Task: estimate the PBEsol result for the (001) surface of CrCo2 (space group Cmcm) (3.9 Å film) (remark: doubtful).
Answer: mean distance to the nearest neighbour 2.315 Å, distance between the film's outermost nuclei 2.415 Å and shortest distance between two atoms 2.298 Å

Q: What does PET-OMat-S (machine-learned potential) give for Ti2TaSn (space group No. 123)?
A: The elastic constant C44 is 79.84 GPa, the Poisson's ratio (Hill average) is 0.303, the longitudinal speed of sound in a polycrystal is 4.771 km/s, the transverse speed of sound in a polycrystal is 2.537 km/s and the elastic Debye temperature is 320.2 K.

Q: What does SG4 give for the neutral Pb vacancy (next to 1 S, 4 Se and 1 Te) in Pb4S2SeTe (space group No. 6) (32-atom cell, from the pure elements) (remark: doubtful: it includes the strain energy of another functional's geometry)?
A: The formation energy is 2.20 eV.

Q: What does PBEsol give for an Ir-for-Al substitution in cubic aluminum phosphide (1 in 27) (remark: doubtful)?
A: The net spin moment of the cell is 0.248 μB and the largest spin moment on one atom is 0.064 μB.

Q: What does HSE06 give for the (110) YScPt2 surface (space group No. 225) (4.8 Å film) (remark: doubtful)?
A: The density of states within about 0.2 eV of the Fermi level is 0.569 states/eV per atom.

Q: What does r²SCAN give for the (100) face of InPO4 (indium phosphate) (space group No. 82) (5.2 Å film)?
A: The calculated smallest direct gap is 3.805 eV.

Task: estimate the r²SCAN result for a neutral Sr interstitial in SrPtAl6 (space group P4/mmm) (32-atom cell).
Answer: density of states within about 0.4 eV of the Fermi level 0.261 states/eV per atom

Q: What does HSE06 give for the (100) Ga2AlN2P surface (space group No. 44) (6.8 Å film)?
A: The calculated band gap is 2.79 eV.